atomic O adsorbed on diamond(100)-(2×1), with one H on each dimer atom, coverage 0.99 per nm², reacted: OH (with H from the surface, on C) by r2SCAN+rVV10 → d_min(O_ads-C_surf) 1.42 Å, d_min(O_ads-H_surf) 0.96 Å